DFT results

crystal; space group; case; functional; result
BaTa7O9; P4/mmm, no. 123; -; PET-OMAD-S (machine-learned potential); "shear modulus (Hill average) 126.0 GPa; Young's modulus (Hill average) 318.2 GPa; elastic constant C11 472.2 GPa; elastic constant C12 117.1 GPa; elastic constant C13 122.8 GPa; elastic constant C33 358.8 GPa"
Bi2SeO6; Ccce, no. 68; -; MACE-MPA-0 (machine-learned potential); "shear modulus (Hill average) 41.62 GPa; Young's modulus (Hill average) 113.2 GPa; Poisson's ratio (Hill average) 0.360; longitudinal speed of sound in a polycrystal 5.011 km/s; transverse speed of sound in a polycrystal 2.341 km/s; elastic Debye temperature 322.5 K"
LiAuF2; R-3m, no. 166; -; SevenNet-0 (machine-learned potential); "shear modulus (Hill average) 20.86 GPa; Young's modulus (Hill average) 56.01 GPa; elastic constant C11 73.88 GPa; elastic constant C12 28.28 GPa; elastic constant C13 48.54 GPa; elastic constant C33 210.2 GPa"
Mg3Cd2ZnSe6; P3m1; -; PET-OMat-S (machine-learned potential); "shear modulus (Hill average) 16.69 GPa; Young's modulus (Hill average) 44.66 GPa; elastic constant C11 68.86 GPa; elastic constant C12 36.83 GPa; elastic constant C13 31.44 GPa; elastic constant C33 76.54 GPa"
C6H12N2S4; P-1, no. 2; -; PBEsol+D3(BJ); "shear modulus (Hill average) 9.33 GPa; Young's modulus (Hill average) 23.97 GPa; Poisson's ratio (Hill average) 0.285"
CdMg5S6; P3m1, no. 156; -; r2SCAN; "shear modulus (Hill average) 20.48 GPa; Young's modulus (Hill average) 55.23 GPa; elastic constant C11 95.07 GPa; elastic constant C12 46.67 GPa; elastic constant C13 40.24 GPa"
Al3Ga3Sb4As2; P3m1, no. 156; -; PET-OMat-S (machine-learned potential); "shear modulus (Hill average) 30.43 GPa; Young's modulus (Hill average) 76.03 GPa; elastic constant C11 95.03 GPa; elastic constant C12 30.17 GPa; elastic constant C13 24.79 GPa; elastic constant C33 105.6 GPa"
Ir5Au; P4/mmm, no. 123; -; PET-OMAD-S (machine-learned potential); "shear modulus (Hill average) 155.7 GPa; Young's modulus (Hill average) 399.2 GPa; elastic constant C11 594.8 GPa; elastic constant C12 154.3 GPa; elastic constant C13 206.0 GPa; elastic constant C33 442.1 GPa"
TiNi2Si6; P-3m1, no. 164; -; MACE-MPA-0 (machine-learned potential); "shear modulus (Hill average) 59.82 GPa; Young's modulus (Hill average) 155.9 GPa; elastic constant C11 201.6 GPa; elastic constant C12 99.28 GPa; elastic constant C13 87.10 GPa; elastic constant C33 239.7 GPa"
niobium arsenide; I4_1md, no. 109; -; PBEsol; "shear modulus (Hill average) 95.37 GPa; Young's modulus (Hill average) 242.6 GPa; elastic constant C11 290.8 GPa; elastic constant C12 154.8 GPa; elastic constant C13 122.1 GPa; elastic constant C33 235.3 GPa"
P2Se3; P-3m1; on the lattice of As2Se3; PBEsol+D3(BJ); "shear modulus (Hill average) 18.10 GPa; Young's modulus (Hill average) 44.38 GPa; elastic constant C11 104.4 GPa; elastic constant C12 19.47 GPa; elastic constant C13 7.99 GPa; elastic constant C33 23.91 GPa"
TiFe2Ge; Fm-3m, no. 225; cell parameters taken from HfFe2Ge; SevenNet-0 (machine-learned potential); "shear modulus (Hill average) 21.47 GPa; Young's modulus (Hill average) 59.81 GPa; elastic constant C11 101.4 GPa; elastic constant C12 88.45 GPa; elastic constant C44 45.05 GPa; Poisson's ratio (Hill average) 0.393"
In2CN2O2; P6_3/mmc, no. 194; -; GAM; "shear modulus (Hill average) 11.10 GPa; Young's modulus (Hill average) 32.28 GPa; elastic constant C11 134.3 GPa; elastic constant C12 126.5 GPa; elastic constant C13 92.04 GPa"
NbZrN2; C2/m; -; PET-OMat-S (machine-learned potential); "shear modulus (Hill average) 102.3 GPa; Young's modulus (Hill average) 270.9 GPa; Poisson's ratio (Hill average) 0.324; longitudinal speed of sound in a polycrystal 7.190 km/s; transverse speed of sound in a polycrystal 3.668 km/s; elastic Debye temperature 540.9 K"
RuAl2; Fm-3m; on the lattice of PtAl2; MACE-MPA-0 (machine-learned potential); "shear modulus (Hill average) 31.89 GPa; Young's modulus (Hill average) 87.07 GPa; elastic constant C11 134.5 GPa; elastic constant C12 93.99 GPa; elastic constant C44 43.21 GPa; Poisson's ratio (Hill average) 0.365"
Cr5W2; I4/mmm, no. 139; -; PET-OMat-S (machine-learned potential); "shear modulus (Hill average) 106.8 GPa; Young's modulus (Hill average) 274.5 GPa; elastic constant C11 388.1 GPa; elastic constant C12 102.6 GPa; elastic constant C13 134.4 GPa; elastic constant C33 400.1 GPa"